Simulation summary

diffusion of Cd along the fcc Cu Σ5 (310)[001] symmetric tilt GB by GGA-PBEsol (remark: the same calculation in r2SCAN missed its lab check) => diffusion activation energy along [1-30], including any defect formation 1.73 eV